Computed values

Within r2SCAN+D4, Lu2Te3 (lutetium(III) telluride) (space group C2/m) (element: Te) is found to have a surface tellurium vacancy formation energy of 3.62 eV.